Simulation summary

At the HSE06+D3(BJ) level, the oxygen interstitial (O_i) in the vicinity of the monolayer WS$_{2}$/a-HfO$_{2}$ interface (0.3 Å into the monolayer WS2 from interface 1, bonded to 3 Hf at charge +1, bonded to 3 Hf at charge -2) (remark: one site in one model; one charge is only metastable; includes a wider rearrangement of the stack; the defect moves or rebonds away from this site; not converged with the cell's size; its depth differs with its charge; this method missed its lab check) shows a (0/-1) charge transition level above the VBM of monolayer WS$_{2}$ of 2.45 eV, a trap depth ε(0/-1) below the monolayer WS$_{2}$ CBM of -0.38 eV, an ε(0/-1) − E$_{VBM}$, a-HfO$_{2}$ of 3.72 eV and a conduction band minimum of amorphous HfO$_{2}$ minus the (0/-1) charge transition level of 1.83 eV.